Calculated properties

| formula | space group | system | method | remark | result |
|---|---|---|---|---|---|
| clean Si0.5Ge0.5(100)-p(2×2) surface with buckled dimers | - | one impact of a neutral 50 eV Ar atom, incident at 55° from the normal, on a line that passes 0.66 Å from Si 3.0 Å below the top and 1.91 Å from Si 1.8 Å below the top, slab at 0 K, depths below the host's highest atom, negative above it | r²SCAN molecular dynamics | one trajectory, not a mean | depth of the projectile (at 26.1 fs) 0.07 Å; depth of the projectile (at 30.3 fs) 0.41 Å; depth of the projectile (at 48.3 fs) 1.65 Å; depth of the projectile (at 66.1 fs) 1.82 Å; depth of the projectile (at 116.9 fs) 0.78 Å; depth of the projectile (at 176.5 fs) -1.61 Å |
| gas-phase dissociation GaMe3(SMe2) → GaMe3 + Me2S | - | - | CCSD(T)//ωB97X-D3(BJ) | not checked against measurements | bond dissociation energy at 0 K 0.58 eV |
| silicon (111) surface, initially bare with a (2×2) adatom and rest-atom structure, with 15.6 × 10¹⁴ Br atoms/cm² adsorbed | - | 1.53 nm^2 surface supercell | r²SCAN+rVV10 | a rebuilt layer, which a real surface needn't reach; this method missed its lab check on level shifts | highest occupied level of the slab's upper half (relative to vacuum) -6.01 eV; lowest unoccupied level of the slab's upper half (relative to vacuum) -4.95 eV |
| rhombohedral ZnInGaO4 | R3m | La-on-Ga substitution, modeled as ordered, uncharged defects at 1E20/cm³ | r²SCAN + T-matrix and Boltzmann transport | this method missed its lab check; the real, disordered material conducts heat much less well | lattice thermal conductivity at 300 K (along c) 13.7 W/(m K) |
| hexagonal La2O3 | P-3m1 | C on O's site, charge 0, spin 1, on the O site with 6 La at a mean 2.73 Å, about C2h symmetry, nucleus: O with 4 La at 2.34 to 2.44 Å, 5.07 Å from the atom with the most spin, mean of 4 alike | r²SCAN on HSE06 geometries | - | quadrupole coupling eQVzz/h of ¹⁷O -0.44 MHz; net spin on the atom (in its Voronoi cell) 0.010 electrons |
| the reaction Si2H6* → SiH3SiH2* + H* on Ni/Si-terminated NiSi(111) precovered with 1.9 Me-amd per nm² | - | 1.54 nm² cell, Me-amd: N,N'-dimethylacetamidinate | harmonic transition-state theory on rev-vdW-DF2 | this method missed its lab check on clean surfaces' barriers; an adsorbed state may be short-lived; the layer rearranges into a higher form than its reference, and a lower one may exist; the search may have missed a lower arrangement of the layer; getting through the layer probably has a higher barrier | log10 of the forward rate constant in s⁻¹ (200 °C) 9.8; log10 of the forward rate constant in s⁻¹ (300 °C) 10.0; log10 of the forward rate constant in s⁻¹ (400 °C) 10.2 |
| parallel bilayer of GaSe-type InTe sliding from AbbA BccB to AbbA CaaC stacking | - | atomic planes listed from the bottom, A/B/C for anions and a/b/c for cations | r²SCAN+rVV10 | not checked against measurements | 2D elastic constant C11 of one layer 50.5 N/m; 2D elastic constant C12 of one layer 13.4 N/m |
| amorphous indium gallium zinc oxide with an atomic ratio of In:Ga:Zn = 1:4:1 | - | Ga atom (bonded to 5 O; 3.41 Å from the defect) at interstitial H (charge -1; as H on metal; nearest metals Zn at 1.6 Å, Ga at 1.8 Å, Ga at 2.4 Å, Ga at 2.8 Å and Ga at 2.9 Å) | HSE06 on r²SCAN geometries | such values missed their lab check; a learned potential made the glass; usually not the lowest form at this charge; includes a lasting rearrangement of the glass; the sign means little, as η is near 1 | quadrupole coupling C_Q of ⁷¹Ga 10.4 MHz |
| gas-phase dissociative electron attachment e⁻ + MgCpCl → MgCl⁻ + Cp | - | - | CCSD(T)//ωB97X-D3(BJ) | not checked against measurements | thermochemical threshold energy at 0 K 2.08 eV |
| Mo(110) with a (2×1) half-layer of O in threefold hollows | - | band of the C-H stretch of CH3 bonded to N (the lower in wavenumber of 2 such; one mode per cell) at the reacting site after the step SiMe3(NMe2) → SiMe3* + NMe2*, supercell cross-section 1.1 nm² | rev-vdW-DF2 | not checked against measurements; the product may have lower forms | infrared intensity (per cell, field normal to the surface) 4.0 km/mol |
| amorphous indium gallium zinc oxide with an atomic ratio of In:Ga:Zn = 5:1:6 | - | O atom (bonded to 2 In and 2 Zn; 3.11 Å from the defect) at an O vacancy (charge 0; the missing O was bonded to 2 In and 2 Zn; nearest metals In at 1.8 Å, In at 1.9 Å, Zn at 2.0 Å, Zn at 2.6 Å and Ga at 3.7 Å) | LAK on r²SCAN geometries | such values missed their lab check; a learned potential made the glass | quadrupole coupling C_Q of ¹⁷O 2.04 MHz |
| zincite (ZnO) | - | Cu-on-Zn substitution next to a Sn-on-Zn substitution, charge +2, spin 1/2, about C1 symmetry, nucleus: O with 1 Cu at 1.90 Å and 3 Zn at 1.97 to 2.00 Å, 1.9 Å from the atom with the most spin | r²SCAN on HSE06 geometries | in a test radical the isotropic part was over 25% off the all-electron value | isotropic ¹⁷O hyperfine coupling a -15.0 MHz; axial ¹⁷O hyperfine coupling b (A∥ = a + 2b) -13.1 MHz |
| a-GaZnO (Ga:Zn = 5:1) | - | O atom (bonded to 2 Ga and 1 Zn; 2.84 Å from the defect) at an O vacancy (charge 0; the missing O was bonded to 3 Ga; nearest metals Ga at 1.5 Å, Ga at 1.6 Å, Ga at 2.3 Å, Ga at 3.4 Å and Ga at 3.4 Å) | LAK on r²SCAN geometries | such values missed their lab check; a learned potential made the glass | quadrupole coupling C_Q of ¹⁷O 4.71 MHz |
| 2+/1+ couple of [Ni(HO2)(H2O)5] in water | - | ligand, in any protonation state: peroxide | ωB97M-V/SMD//B3LYP-D4 with no outer waters and a literature proton hydration energy | this method missed its lab check; the method's mean absolute error on like measurements is 0.49 V; a ligand is largely a radical, so the oxidation state is only formal | standard reduction potential vs SHE 1.15 V |
| amorphous SiOCN containing 11 atomic percent hydrogen (modeled as Si40O40N18C10H14) | - | reaction Si-N + HBr → Si-Br + H-N of one molecule with one Si-N bond, for one 1.78 Å bond taken as typical, with N (3-fold coordinated by Si, at 109° and 126° to the bond) displaced from the attacked Si (coordinated to 1 O, 2 N and 1 C) | r²SCAN+rVV10 | barely checked against measurements; the glass is a bond-switching model; probably about 0.2 eV too low, to judge by coupled cluster on molecules; the attacked bond doesn't fully break | transition-state energy (relative to the free gas and the empty glass) 1.36 eV; activation barrier (from the molecule's lowest state beside the bond) 1.95 eV |
| silicon on the carbon site near the interface of nitrided SiO2 on 4H-SiC(11-20) | - | 4H-SiC side of interface 2, depth 5.3 Å, site with 4 Si neighbors | HSE | one site in one model | net spin moment (charge state +2) 2 μB; length of the Si atom's shortest bond, to Si (charge state +2) 2.166 Å; intrinsic atomic orbital (IAO) charge of the Si atom (charge state +2) 0.01 e; largest Hirshfeld spin of one atom, on Si (charge state +2) 0.43 μB |
| Al8SbAs7 | F-43m | interstitial Mg, an ordered alloy, with the pure elements as reservoirs | rev-vdW-DF2 with HSE06 band edges | a lower state may be missing; not checked against measurements | formation energy with Fermi level in mid gap 1.08 eV; most stable charge with Fermi level in mid gap 2 e |
| gas-phase dissociative electron attachment e⁻ + AsMe2(SiMe3) → AsMe(SiMe3) + CH3⁻ | - | - | B2GP-PLYP-D3(BJ)//ωB97X-D3(BJ) | not checked against measurements | thermochemical threshold energy at 0 K 2.66 eV |
| Si2H6(ads) → SiH3SiH2(ads) + H(ads) over O-precovered (13.4 per nm²) Ru/Si-terminated RuSi(110) of the CsCl type | - | cell cross-section 0.97 nm^2 | rev-vdW-DF2 | this method missed its lab check on clean surfaces' barriers; the layer has a lower arrangement that the search missed; the saddle has no imaginary mode on a rigid slab; the surface itself rearranges; may include a further rebuilding of the surface; DFT didn't follow the whole path; it binds differently on the clean surface | energy of the transition state less that on the clean surface, both relative to the gas 2.23 eV |
| gas-phase ion-pair formation e⁻ + MnCp(CO)2(N2) → MnCp(CO)2⁻ + N2⁺ + e⁻ | - | - | r²SCAN-D4//ωB97X-D3(BJ) | not checked against measurements; the double hybrid and the other functionals disagree | thermochemical threshold energy at 0 K 15.22 eV |
| TiN(111) where the next N layer is entirely NH | - | reaction N-H* + WF6 → N-WF5* + HF (first ligand exchange), periodic surface cell, 0.93 nm² | RPBE//r²SCAN+rVV10 | not checked against measurements | adsorption energy before reaction (negative if bound) -0.53 eV; reaction energy (from the separated reactants to the separated products) 1.64 eV; reaction energy (from the separated reactants to the separated products, at the best site found) 0.19 eV |
| cubic RuTi | Pm-3m | Au-on-Ti substitution | r²SCAN | - | Bader charge of Au -0.84 e; magnetic moment of Au 0 μB; relaxation volume 2.5 Å³; shortest Au-Ru distance 2.76 Å; shortest Au-Ti distance 2.97 Å |
| cubic Ag | Fm-3m | substitutional Hf on the Ag site at the 1/2⟨110⟩ edge dislocation, slip vector 1/2⟨110⟩ on (111), line sense along ⟨112⟩, one defect per 9.9 Å of dislocation length | RPBE on PBEsol geometries | the same calculation in r2SCAN missed its lab check | binding energy to the dislocation (positive if they attract) 0.00 eV |
| the aqueous cleavage of the Si-O bond of Si(OH)3-OSiH3 (a cluster model of SiO2) by H3PO4 | - | no further explicit waters, etchant at 1 mol/L, associative path | PBE0-D3(BJ)/SMD//B3LYP-D4 | this method missed its lab check; in ωB97M-V/SMD it lies below a neighboring minimum, so is no barrier from that side | Gibbs energy of the second transition state relative to the separated reactants (Si-O breaks, 25 °C) 59.9 kJ/mol |